Simulation summary

Q: What does r2SCAN+rVV10 give for the reaction Ti-O + CH3OH → Ti-OCH3 + H-O of one molecule with one Ti-O bond in TiO2 in the amorphous state (after reaction at a single typical 1.96 Å bond, target Ti originally 6-fold coordinated by O, leaving O 3-fold by Ti at 99° and 102° to the bond) (remark: a learned potential made the glass; other bonds change too; the attacked bond doesn't fully break)?
A: The partial charge of the attacked titanium from Bader analysis is 2.33 e, the leaving O Bader charge is -1.31 e, the Bader charge q of the O from the incoming molecule is -1.19 e and the transferred-H Bader charge is 0.67 e.